Computed values

Zn lattice-matched in-plane to an Al(110) substrate was studied in r²SCAN+rVV10 (remark: this method missed its lab check on wetting), where its formation energy per atom of monolayer 1 relative to the unstrained bulk metal (negative = wetting) equals -0.08 eV, its energy cost per atom of growing monolayer 2 from strain-free bulk metal equals 0.14 eV, its areal energy cost of depositing the first monolayer from the bulk metal (negative if favorable) equals -0.12 J/m², its monolayer binding energy per adatom, relative to atoms in vacuum, for the first ML (> 0 if bound) equals 1.77 eV and its subsurface burial energy of the first monolayer, per atom (negative if burial is favored) equals 0.15 eV.
The reaction Hf(NMe2)4 → C8H23HfN4* + H* (by C-H scission; Hf(NMe2)4 = tetrakis(dimethylamido)hafnium) at a full inhibitor layer of butanethiol (bound by BuSH → C4H9S* + H*; 5.1 per nm²) on clean (001) surface of C54-type TiSi$_{2}$ (lateral cell area 1.57 nm², under 10 Pa of gas) was studied in transition-state theory on optB88-vdW//r²SCAN+rVV10 (remark: not checked against measurements; a higher saddle may lie on the way; a product has no bond to the surface, and might desorb; an unconfirmed saddle; the slab has a lower form; with estimated vibrations), where its log10 of the net rate per site in s⁻¹ at 150 °C, ignoring competing reactions equals -37.7, its log10 of the net rate per site in s⁻¹ at 250 °C, ignoring competing reactions equals -31.8 and its log10 of the net rate per site in s⁻¹ at 350 °C, ignoring competing reactions equals -27.9.
The etch step (*O)3SiF + PF3(g) → (*O)2SiF2 + *OPF2 (PF3 breaking the Si-O back bond) on amorphous SiO$_{2}$ with a surface OH density of 4.1 nm⁻² (at the Si atom initially bonded to one F (1.58 Å) and three O (1.60, 1.61, 1.63 Å), 1.63 Å bond cleaved, 1.45 nm² surface cell) was studied in HSE06-D3(BJ)//r²SCAN+rVV10 (remark: r2SCAN+rVV10 missed its lab check on barriers; one patch of a glass that a learned potential made; one site of one small amorphous model; the reference surface relaxed to a lower form; the surface is metastable, as it has a lower form), where its activation energy from the adsorbed state equals 2.17 eV, its barrier height relative to the separated reactants equals 1.73 eV, its E$_{a}$,rev equals 3.03 eV and its overall energy barrier (largest rise from any state to a later one) equals 2.17 eV.
Within PBE0-D3(BJ)//ωB97X-D3(BJ), the gas-phase dissociative ionization e⁻ + BBr3(NCMe) → BBr3 + MeCN⁺ + 2 e⁻ (NCMe: acetonitrile) (remark: not checked against measurements) is found to have a thermodynamic energy threshold E$_{thr}$ at 0 K of 12.34 eV.
Within r²SCAN+rVV10, ZnEt2 adsorbed on bare RuAl(110) (coverage 1.00 per nm², intact) (remark: at best metastable, as a reacted form is lower in r2SCAN+rVV10) is found to have a net QTAIM charge of the adsorbate of -0.27 e and a ΔΦ$_{ads}$ of -0.68 eV.
a single Ir adatom on Cu(100) under 1.5% of biaxial compression was studied in transition-state theory on PBEsol with r²SCAN+rVV10's prefactor (remark: not checked against measurements; the prefactor is assumed, and may be tenfold off), where its rate per path of the adatom exchange mechanism with a surface-layer atom at 25 °C equals 0.0070 s⁻¹, its rate per path of the adatom exchange mechanism with a surface-layer atom at 100 °C equals 6.1 s⁻¹, its rate per path of the adatom exchange mechanism with a surface-layer atom at 250 °C equals 14000 s⁻¹ and its rate per path of the adatom exchange mechanism with a surface-layer atom at 400 °C equals 990000 s⁻¹.
The reaction Hf(OCH3)3* + F* → Hf vacancy + HfF(OCH3)3(g) at a top Hf atom (originally bonded to 6 F) on (100) surface of HfF$_{4}$ (surface area of 1.52 nm² per cell) was studied in ωB97M-V//r²SCAN+rVV10 (remark: not checked against measurements; a state may be metastable), where its etch product desorption energy equals 4.40 eV.
Within RPBE on rescaled r²SCAN geometries, a freestanding 0.45-nm-thick (110)-oriented thin film of tetragonal MoSi$_{2}$ (I4/mmm) (2-monolayer film, J ∥ [1-10], 300 K) (remark: not checked against measurements) is found to have a Sharvin conductance per unit width of 4.49 G₀/nm, an area-normalized ballistic conductance of 0.762 ×10¹⁵ S/m², a bulk-normalized ballistic conductance per area of 6.58 and a conductivity relative to bulk at the same constant relaxation time of 5.25.
Within r²SCAN+rVV10//rev-vdW-DF2, adsorbed SiH$_{2}$OC(CF$_{3}$)(CHC(CF$_{3}$)(O)) on Ir(211) (remark: the same calculation in rev-vdW-DF2 missed its lab check; a pose with a barely broken bond is lower; some starts fell apart, so it may be short-lived) is found to have an E$_{f}$ vs. H$_{2}$O(g), CH$_{4}$(g), SiH$_{4}$(g), HF(g) and H$_{2}$(g) of 5.91 eV.
the lithium–aluminum neutral-atom pair in isolation (lowest-energy state found, classical scattering from the repulsive branch, Li incident on Al at rest, as a function of laboratory energy) was studied in scalar-relativistic r²SCAN (remark: not checked against measurements), where its S$_{n}$(E = 126 eV) equals 54.6 eV Å², its S$_{n}$(E = 377 eV) equals 76.9 eV Å², its S$_{n}$(E = 1257 eV) equals 82.5 eV Å² and its S$_{n}$(E = 3772 eV) equals 74.6 eV Å².
Within r²SCAN + T-matrix and Boltzmann transport, W incorporated on the Ga sublattice in 3C-GaP (q = +1, S = 2/2, without phonon–carrier scattering, n$_{def}$ = 1×10²⁰ cm⁻³) (remark: this method missed its lab check on dopants that give free carriers; the defect's scattering is probably a little low; leaves out scattering by the defect's spin or reorientation) is found to have a mean phonon-defect scattering rate τ⁻¹ at a frequency of 0.5 THz of 0.030 ns⁻¹, a mean phonon-defect scattering rate τ⁻¹ at a frequency of 1 THz of 0.57 ns⁻¹, a mean phonon-defect scattering rate τ⁻¹ at a frequency of 1.5 THz of 4.4 ns⁻¹, a mean phonon-defect scattering rate τ⁻¹ at a frequency of 2 THz of 33 ns⁻¹ and a mean phonon-defect scattering rate τ⁻¹ at a frequency of 3 THz of 57 ns⁻¹.
Cu migration by the vacancy mechanism in HfC (Fm-3m) (on Hf's site, paired with a vacancy of Hf) was studied in PBEsol on r²SCAN geometries (remark: not checked against measurements), where its solute–vacancy binding enthalpy at 0 K (positive when the pair is bound) equals 3.49 eV.
The reaction MoO2Cl2 → MoOCl2* + O* at a full inhibitor layer of 1-hexyne (bound by BuCCH → C6H9* + ½ H2; 5.9 per nm²), less one molecule per cell, on bare Mo(110) (1.54 nm² cell, gas at 10 Pa) was studied in transition-state theory on rev-vdW-DF2//r²SCAN+rVV10 (remark: not checked against measurements; from a constrained structure, not a true saddle; other bonds change too; the top may be a constrained point on the way into the layer; with estimated vibrations), where its Arrhenius activation energy referenced to the adsorbed state at 400 °C equals 0.36 eV, its log10 of the rate constant from the adsorbed state in s⁻¹ at 400 °C equals 9.5, its log10(k$_{rev}$/s⁻¹) at 400 °C equals -9.2 and its log10 of the reactive sticking probability at 400 °C equals -4.3.
orthorhombic Sr$_{2}$Pd$_{2}$Al (Fdd2) (r²SCAN geometry, c < a < b setting) was studied in hybrid DFT (HSE06), where its ballistic conductance per unit area across the (001) plane equals 0.186 ×10¹⁵ S/m², its ballistic conductance per unit area across the (100) plane equals 0.203 ×10¹⁵ S/m², its ballistic conductance per unit area across the (010) plane equals 0.292 ×10¹⁵ S/m², its ballistic conductance per unit area across the (110) plane equals 0.230 ×10¹⁵ S/m², its ballistic conductance per unit area across the (101) plane equals 0.199 ×10¹⁵ S/m² and its ballistic conductance per unit area across the (011) plane equals 0.209 ×10¹⁵ S/m².
Si-Si bond cleavage in Si(SiH$_{3}$)F$_{2}$-SiH$_{3}$ (a cluster model of silicon) by H$_{3}$PO$_{4}$ in aqueous solution (3 extra explicit H2O, [etchant] = 1 M, associative pathway) was studied in PBE0-D3(BJ)/SMD//B3LYP-D4 (remark: this method missed its lab check), where its reactant-complex free energy at 25 °C, referenced to the free reactants equals 22.5 kJ/mol, its Gibbs free energy of the intermediate (adduct) relative to the separated reactants at 25 °C equals 31.3 kJ/mol, its free energy of the second transition state (Si–Si bond breaking, 2 hydrogen transfers) with respect to the isolated reactants at 25 °C equals 87.8 kJ/mol and its ΔG$_{PC}$ relative to isolated reactants (T = 25 °C) equals -74.3 kJ/mol.
one added water molecule (whole or as two hydroxyls) in amorphous In-Zn oxide (In:Zn = 5:1) (at a site beside a void where it rests at charge 0 as two hydroxyls, with O bonded to In at 2.23 Å, In at 2.32 Å, In at 2.50 Å, and O bonded to In at 2.14 Å, In at 2.31 Å, In at 2.41 Å, Fermi level at the conduction band minimum, against water vapour) was studied in HISS (remark: a learned potential made the glass; not checked against measurements, and a related check on crystals missed; without dispersion; one site in one model), where its formation energy in charge state 0 equals -1.13 eV.
the reaction RhF* → Rh* + F* on Rh(111) precovered with 4.0 I per nm² (1.01 nm² cell) was studied in r²SCAN+rVV10//rev-vdW-DF2 (remark: the same calculation in rev-vdW-DF2 missed its lab check on clean surfaces' barriers; the saddle has no imaginary mode on a rigid slab; the slab's lower magnetic state isn't used), where its energy barrier for the surface reaction from the adsorbed initial state equals 0.41 eV, its E$_{a}$,rev (from separately adsorbed products) equals 0.28 eV and its difference in gas-referenced transition-state energy between the covered and clean surfaces (covered − clean) equals -0.17 eV.
a 5-atom W cluster on monolayer WS2 (unreacted with the surface) was studied in r²SCAN+rVV10 (remark: this method missed its lab check; rests on an intact structure that is metastable against reacting with the surface), where its energy of the heaped or upright form less the flat-lying form equals -2.37 eV.
Within r²SCAN+rVV10, the band of the rock of CH3 bonded to C (mixed with the rock of CH2 bonded to C and N; the 4th highest in wavenumber of 4 such; one mode per cell) at the reacting site after the step Hf(NEtMe)4 → Hf(NEtMe)3* + NEtMe* on bare beta-Si$_{3}$N$_{4}$ (0001) (in-plane cell area of 1.5 nm²) (remark: such values missed their lab check in r2SCAN+rVV10; the product may have lower forms) is found to have a harmonic normal-mode frequency of 794 1/cm and a harmonic vibrational frequency upon H-to-D isotopic substitution of 586 1/cm.
Within CCSD(T)//ωB97X-D3(BJ), the homogeneous gas-phase protolytic reaction between Ti(CH$_{3}$)Cl$_{3}$ and HCl producing TiCl$_{4}$ and CH$_{4}$ (remark: the same calculation in ωB97M-V missed its lab check on activation energies; its basis overbinds saddles with such heavy atoms, so the barrier is probably too low) is found to have an enthalpy barrier at 298 K with respect to the free reactants on the singlet potential energy surface of 56.7 kJ/mol.
Within DFT-PBEsol, W_2/W$_{2}$N(001), tetragonal β-Mo$_{2}$N prototype, unterminated (most stable structure located, not reacted with the substrate) (remark: the same calculation in r2SCAN+rVV10 missed its lab check; rests on an intact structure that is metastable against reacting with the surface; the surface is metastable, as it has a lower form) is found to have an energy gain per atom on clustering of isolated adatoms (positive if clustering is favourable) of 0.26 eV, an adatom detachment energy (one atom, final state an isolated adatom) of 0.52 eV, an E/atom above the bulk metal of 2.23 eV and a cluster binding energy per atom with respect to atoms in vacuum (> 0 if bound) of 6.92 eV.
Within hybrid DFT (HSE06), Cl adsorbed on free-standing monolayer 1T-SnS$_{2}$ is found to have a ground-state charge for electron chemical potential at midgap of 1 e, a highest stable charge state of 1 e and a most negative stable charge state of -1 e.
Sn incorporated on the Cd sublattice in cubic CdS (F-43m) was studied in DFT (r2SCAN), where its unpaired-spin count for q = +2 equals 0.0, its unpaired-spin count for q = +1 equals 1 and its unpaired-spin count for q = 0 equals 0.0.
a shorted MIM capacitor with a wurtzite AlN(0001) dielectric and Mo(111) electrodes (single-domain film of 8 cation layers, sharp interfaces, bcc Mo electrodes strained to the film lattice) was studied in TASK on r²SCAN+rVV10 geometries (remark: the same calculation in HSE06 missed its lab check; an electrode reconstructed), where its electron injection barrier at the electrode from which the polarization points away equals 3.63 eV, its electron SBH at the interface on the head side of the polarization vector equals 3.62 eV, its hole barrier Φ$_{h}$ at the interface with negative bound polarization charge equals 2.38 eV and its depth of the valence-band maximum below the electrode Fermi level (P toward the interface) equals 2.39 eV.
The reaction O-H* + InMe3 → O-InMe2* + CH4 (first ligand exchange) on hydroxylated MgO(111), with 13.1 bridging OH per nm² (in-plane supercell area of 0.91 nm²) was studied in RPBE//r²SCAN+rVV10 (remark: not checked against measurements), where its adsorption energy E$_{ads}$ of the reactant (negative = exothermic) equals 0.07 eV, its overall reaction energy ΔE (isolated reactants → isolated products) equals -0.59 eV, its E(adsorbed products before desorption) − E(separated reactants) equals -0.42 eV and its volatile by-product desorption energy equals -0.17 eV.
Within DFT (r2SCAN), polar orthorhombic HfO$_{2}$ (S.G. 29, Pca21), 1.56% O site vacancies, uncompensated (monodomain (001) epilayer, biaxial strain ε$_{∥}$ = -2%, Hf$_{32}$O$_{63}$ cell, longest lattice axis as 1, direction of P from the fluorite parent as 3) (remark: not checked against measurements) is found to have a substrate-clamped piezoelectric constant d$_{33}$,f in the out-of-plane direction of -1.84 pm/V.
the gas-phase dissociative ionization e⁻ + SiF(OH)3 → Si(OH)3 + F⁺ + 2 e⁻ was studied in ωB97M-V//ωB97X-D3(BJ) (remark: not checked against measurements), where its thermodynamic energy threshold E$_{thr}$ at 0 K equals 24.49 eV.
Within transition-state theory on optB88-vdW//r²SCAN+rVV10, the reaction [CH3S]* + HfCp(NMe2)3 → NMe2* + [CH3S]Hf(C5H5)(NMe2)2 (HfCp(NMe2)3 = (cyclopentadienyl)tris(dimethylamido)hafnium) at a full inhibitor layer of methanethiol (bound by MeSH → CH3S* + ½ H2; 8.1 per nm²) on bare (110) face of tungsten (lateral cell area 1.48 nm², under 10 Pa of gas) (remark: not checked against measurements; from a constrained structure, not a true saddle; the final products' energy is unknown; with estimated vibrations) is found to have a log10 of the net rate per site in s⁻¹ at 150 °C, ignoring competing reactions of -62.3, a log10 of the net rate per site in s⁻¹ at 250 °C, ignoring competing reactions of -51.7 and a log10 of the net rate per site in s⁻¹ at 350 °C, ignoring competing reactions of -44.5.
gaseous Ba(OH) (name: hydroxobarium) was studied in ωB97X-D3(BJ), where its distance between Ba and O equals 2.194 Å.
Within r²SCAN + transition-state theory, an O vacancy in amorphous Ga2O3 (180-atom sample no. 7) (remark: a learned potential made the glass; not checked against measurements; corrected for the glass's own relaxation) is found to have a common logarithm of the defect's effective diffusion coefficient in cm² s⁻¹, 100 °C, E$_{F}$ = E$_{C}$, trapping at charge 0 included of -22.3, a common logarithm of the defect's effective diffusion coefficient in cm² s⁻¹, 200 °C, E$_{F}$ = E$_{C}$, trapping at charge 0 included of -17.8, a common logarithm of the defect's effective diffusion coefficient in cm² s⁻¹, 300 °C, E$_{F}$ = E$_{C}$, trapping at charge 0 included of -14.9 and a common logarithm of the defect's effective diffusion coefficient in cm² s⁻¹, 400 °C, E$_{F}$ = E$_{C}$, trapping at charge 0 included of -12.9.
Within DFT (r2SCAN), an O atom (bonded to 2 In and 2 Ga at 1.84 to 2.44 Å) in amorphous InGaZnO$_{4}$ with a low mass density of 5.24 g cm⁻³ (quenched sample no. 8, free of defects) (remark: such values missed their lab check; a learned potential made the glass) is found to have an electric quadrupole coupling constant C_Q of the O-17 nucleus of 3.68 MHz and an EFG asymmetry parameter η of 0.33.
Within DD-RSH-CAM, As incorporated on the Al sublattice in MgAl$_{2}$O$_{4}$ spinel is found to have a maximum stable charge state of 2 e and a lowest stable charge state of -4 e.